Formula; Space group; System; Method; Remark; Result
hydroxylated monoclinic HfO2(-111) surface (2.3 terminal OH/nm², 2.3 bridging OH/nm²); -; "O atom (in C6H15O3Si; bonded to C and Si) of the adsorbed product of the step O-H* + Si(OEt)4 → O-Si(OEt)3* + EtOH, coverage 0.76 per nm²"; HSE06 ΔSCF on r2SCAN+rVV10 geometries; "not checked against measurements; the product may have lower forms"; O 1s binding energy shift vs. O bound to C and Si in gaseous Si(OEt)4 -1.14 eV
monoclinic HfO2(001) film on an amorphous SiO2 substrate; -; "O atom (bonded to 1 Si at 1.57 Å and 1 Hf at 1.94 Å with an angle of 162°; 2.8 Å from the defect's centre; 0.7 Å into the amorphous SiO2 from the interface) at an O vacancy (charge 0; 1.8 Å into the monoclinic HfO2 from the interface) in a stack"; HSE06 ΔSCF; "atoms' shifts narrowly missed their lab check; one small model of the interface; includes this model's interface dipole"; O 1s XPS peak shift on the binding-energy scale, measured from the mean position inside the defect-free monoclinic-phase HfO2 -0.20 eV
α-quartz silica; #154; F_i-Zr_Si associate, charge -1, atom: O with 1 Si at 1.58 Å and 1 Zr at 1.99 Å, 2.0 Å from the defect; r2SCAN ΔSCF; such values missed their lab check; "ΔBE(O 1s) vs. defect-free bulk -2.63 eV; initial-state component of the oxygen 1s XPS chemical shift, referenced to the defect-free host -2.05 eV; final-state contribution to the O 1s core-level shift relative to the perfect crystal -0.58 eV"
amorphous indium zinc oxide with an atomic In:Zn ratio of 2:1; -; "O atom (neighbours Zn at 1.97 Å (which has 4 O), In at 2.16 Å (7 O), In at 2.18 Å (5 O), In at 2.21 Å (5 O); 2.51 Å from the defect) at interstitial H (charge -1; as H on metal; nearest metals In at 1.9 Å, In at 1.9 Å, In at 3.0 Å, In at 3.1 Å and In at 3.4 Å)"; HSE06 ΔSCF on r2SCAN geometries; "not checked against measurements; a learned potential made the glass; the structure isn't a minimum in HSE06; usually not the lowest form at this charge; without the cell's charged background, about 0.2 eV higher per unit of positive charge"; E_B(O 1s) − ⟨E_B(O 1s, defect-free film)⟩ -0.61 eV
zinc oxide (ZnO); -; point defect P_Zn, charge +3, atom: O with 1 P at 1.57 Å and 1 Zn at 2.25 Å, 1.6 Å from the defect; PBEsol ΔSCF on r2SCAN geometries; such values missed their lab check; ΔBE(O 1s) vs. defect-free bulk 2.90 eV
amorphous indium gallium oxide with an atomic In:Ga ratio of 3:1; -; O atom (neighbours Ga at 1.88 Å (which has 4 O), In at 2.06 Å (6 O), In at 2.10 Å (5 O)), defect-free, quenched sample 4; HSE06 ΔSCF on r2SCAN geometries; "not checked against measurements; a learned potential made the glass"; E_B(O 1s) − ⟨E_B(O 1s, defect-free film)⟩ 0.46 eV
InGaZnO4 in the amorphous state; -; "O atom (neighbours Zn at 1.98 Å (which has 5 O), Zn at 2.09 Å (4 O), In at 2.14 Å (4 O), In at 2.36 Å (3 O); 3.03 Å from the defect) at an O vacancy holding one H (charge -1; as H on metal; the missing O was bonded to 2 In, 1 Ga and 1 Zn; nearest metals Zn at 1.6 Å, Ga at 2.2 Å, In at 2.4 Å, Ga at 3.1 Å and In at 3.3 Å)"; HSE06 ΔSCF on r2SCAN geometries; "not checked against measurements; a learned potential made the glass; metals trap two of the electrons, and in HSE06 such forms are almost never as stable as charge +1; without the cell's charged background, about 0.2 eV higher per unit of positive charge"; E_B(O 1s) − ⟨E_B(O 1s, defect-free film)⟩ -0.23 eV
SiO2 on Si(001) (model 3); -; "O atom (bonded to 2 Si at 1.60 Å with an angle of 156°; 2.9 Å from the defect's centre; 4.6 Å into the amorphous SiO2 from the interface) at an O dangling bond (backed by one Si) with F in place of the O (charge 0; 5.4 Å into the amorphous SiO2 from the interface) in a stack"; PBEsol ΔSCF on HSE06 geometries; "atoms' shifts narrowly missed their lab check; one small model of the interface"; "O 1s core-level shift relative to the same atom in the defect-free structure -0.37 eV; O 1s binding-energy shift excluding final-state screening, vs. the same atom with no defect -0.49 eV; contribution of final-state screening to the oxygen 1s XPS shift compared with the same atom without the defect 0.12 eV"
amorphous In-Ga-Zn oxide (In:Ga:Zn = 1:1:2); -; O atom (neighbours Ga at 1.84 Å (which has 4 O), Ga at 1.88 Å (4 O), Zn at 2.06 Å (4 O), Zn at 2.44 Å (4 O)), defect-free, quenched sample 5; r2SCAN ΔSCF; "not checked against measurements; a learned potential made the glass"; E_B(O 1s) − ⟨E_B(O 1s, defect-free film)⟩ 0.81 eV
amorphous In-Ga-Zn oxide (In:Ga:Zn = 1:3:2); -; hydroxyl's O at interstitial H (charge +1); HSE06 ΔSCF on r2SCAN geometries; "a learned potential made the glass; without the cell's charged background, about 0.2 eV higher per unit of positive charge"; "O 1s BE shift vs. the defect-free film's O mean (average of 21 sites) 1.52 eV; O 1s BE shift vs. the defect-free film's O mean (lowest of 21 sites) 0.86 eV; O 1s binding energy minus its mean over O atoms in the defect-free film, highest of 21 sites 2.35 eV; O 1s core-level binding energy shift relative to the O average in the defect-free film, averaged over the 4 sites bonded to 1 In and 1 Ga 1.44 eV; mean O 1s core-level binding-energy shift over the 3 sites bonded to 1 In, 1 Ga and 1 Zn (relative to the O mean in the defect-free film) 1.80 eV; O 1s core-level binding energy shift relative to the O average in the defect-free film, averaged over the 3 sites bonded to 1 In and 2 Zn 1.28 eV"
In-Ga-Zn oxide (amorphous, 2:1:3 metal atomic ratio); -; "O atom (of a hydroxyl; neighbours Ga at 1.90 Å (which has 4 O), In at 2.61 Å (6 O); H at 0.984 Å; 0.98 Å from the defect) at interstitial H (charge +1; as a hydroxyl; nearest metals Ga at 2.4 Å, In at 2.6 Å, In at 2.7 Å, In at 2.8 Å and In at 3.1 Å)"; r2SCAN ΔSCF; "a learned potential made the glass; without the cell's charged background, about 0.2 eV higher per unit of positive charge"; E_B(O 1s) − ⟨E_B(O 1s, defect-free film)⟩ 1.42 eV
amorphous Al2O3 with 7.2 F per nm²; -; O atom (bonded to C, and to Al of the surface) of intact adsorbed acetylacetone (enol), coverage 0.90 per nm²; PBEsol ΔSCF on r2SCAN+rVV10 geometries; "not checked against measurements; one small patch, and a learned potential made the glass; the surface is metastable, as it has a lower form"; O 1s CLS w.r.t. the C-bound O site of gas-phase H(acac) 1.24 eV
a-Al2O3 between two Mo(110) contacts (6.2 extra O/nm²); -; "O atom (bonded to 1 Al at 1.83 Å and 4 Mo at 2.21 to 2.54 Å; 1.2 Å outside the electrode's outer plane) in a stack"; LAK ΔSCF on r2SCAN geometries; "atoms' shifts narrowly missed their lab check; one small model of the interface; the stack has a lower, rebuilt form; the shift's zero is unsure by a few tenths of an eV"; O 1s core-electron binding energy shift (ΔCEBE), zeroed at the mean for amorphous Al2O3 lying 3 to 5.5 Å from the metal -1.20 eV
Mo(110), with half a layer of O in threefold hollows (2×1); -; "O atom (in C8H10O2Ru; bonded to C, and to 2 Mo of the surface) of reacted tricarbonyl(2,3-dimethylbutadiene)ruthenium (split into C8H10O2Ru (on Mo and O) and CO (on Mo)), coverage 0.89 per nm²"; RPBE ΔSCF on r2SCAN+rVV10 geometries; "not checked against measurements; other products may be lower"; O 1s binding energy plus the adsorbate-free surface's work function, minus the 1s binding energy of O bonded to C in gas-phase Ru(dmbd)(CO)3 -2.44 eV
In-Ga-Zn oxide (amorphous, 1:1:4 metal atomic ratio); -; "O atom (neighbours Zn at 1.90 Å (which has 4 O), Zn at 1.97 Å (4 O), Zn at 1.98 Å (3 O), Zn at 1.99 Å (5 O); 3.06 Å from the defect) at an O vacancy holding one H (charge +1; as H on metal; the missing O was bonded to 4 Zn; nearest metals Zn at 2.0 Å, Zn at 2.0 Å, Zn at 2.0 Å, Zn at 3.0 Å and Zn at 3.4 Å)"; r2SCAN ΔSCF; "not checked against measurements; a learned potential made the glass; without the cell's charged background, about 0.2 eV higher per unit of positive charge"; E_B(O 1s) − ⟨E_B(O 1s, defect-free film)⟩ 0.49 eV
rutile tin dioxide; -; point defect Va_Sn, charge -4, atom: O with 2 Sn at 1.92 to 1.95 Å, 2.2 Å from the defect; r2SCAN ΔSCF; such values missed their lab check; "ΔBE(O 1s) vs. defect-free bulk -2.94 eV; initial-state component of the oxygen 1s XPS chemical shift, referenced to the defect-free host -3.01 eV; final-state contribution to the O 1s core-level shift relative to the perfect crystal 0.07 eV"